{"compound": "SnVTi₆", "space_group": "Amm2, No. 38", "method": "DFT-r2SCAN", "average volume of titanium atoms by Bader partitioning [Å³]": 15.2, "average volume of vanadium atoms by Bader partitioning [Å³]": 21.7, "average volume of tin atoms by Bader partitioning [Å³]": 28.2}
{"compound": "Co₂YGe₂", "space_group": "P4/nmm, No. 129", "method": "DFT-r2SCAN", "total magnetic moment per atom [μB per atom]": 0.0}
{"compound": "Mg₂YCa", "space_group": "P4/mmm, No. 123", "method": "DFT-r2SCAN", "μ_0M_s [T]": 0.033, "spin polarization at the Fermi level [%]": -13}
{"compound": "Er₄Ba₃O₉", "space_group": "R32, No. 155", "method": "DFT-HSE06", "remark": "4f levels left out", "calculated VBM–CBM gap [eV]": 4.8}
{"compound": "PdMnCl₆", "space_group": "P3̄1m, No. 162", "method": "r2SCAN+U+rVV10", "m*_DOS (electrons) [m_0]": 8.3, "CB effective density of states at 300 K [per cm³]": 6e+20, "energy separation to the next conduction band of the same spin [eV]": 0.00, "mh* [m_0]": 35, "hole DOS mass mdh [m_0]": 27, "300 K effective density of valence-band states NV [per cm³]": 3.5e+21}
{"compound": "Fe₂TaTi", "space_group": "P4/mmm, No. 123", "method": "DFT-r2SCAN", "real dielectric function ε1(633 nm)": 4.7, "optical dielectric constant (imaginary part, 633 nm)": 25}
{"compound": "In₂Ag₁₀Sr", "space_group": "Fmmm, No. 69", "method": "DFT-r2SCAN", "reflectance at a wavelength of 450 nm [%]": 76, "reflectance at a wavelength of 550 nm [%]": 81, "reflectance at a wavelength of 633 nm [%]": 82, "reflectance at a wavelength of 650 nm [%]": 82}
{"compound": "ZnNi₃Sc₃", "space_group": "Cmcm, No. 63", "method": "DFT-r2SCAN", "electric field gradient Vzz at Zn [×10²¹ V/m²]": 9.34, "asymmetry parameter η of the Zn EFG tensor": 0.52, "magnitude of the Zn quadrupole coupling constant [MHz]": 27.5, "position of the highest-frequency peak in the zinc NQR spectrum [MHz]": 7.88}